compound & space group & system & method & result \\
\hline
W7Mo5 & C2/m & - & PBEsol & average DOS within approximately ±0.4 eV of the Fermi level 0.546 states/eV per atom; G_Hill 145.8 GPa; isotropic Young's modulus in the Voigt–Reuss–Hill (VRH) scheme 377.3 GPa; ν_VRH 0.294; longitudinal acoustic velocity (polycrystalline average) 5.637 km s⁻¹; polycrystalline shear wave velocity 3.043 km s⁻¹ \\
Ba2Ag3In4Ga & P-4m2 & neutral Ag vacancy (4-fold site), 30-atom cell & optB88-vdW & average DOS within approximately ±0.4 eV of the Fermi level 0.570 states/eV per atom \\
VW2TaS8 & P3m1 & neutral S vacancy (site 2 of 8), 36-atom cell & MS-B86bl & average DOS within approximately ±0.4 eV of the Fermi level 0.267 states/eV per atom; DOS spin polarization near EF -11.63 %; largest local magnetic moment (spin contribution) 0.354 μB \\
HfZrSe3Te & P-3m1 & Br substituting for Se (site 1 of 3), 1 in 18 & HSE06+D3(BJ) & average DOS within approximately ±0.4 eV of the Fermi level 0.208 states/eV per atom \\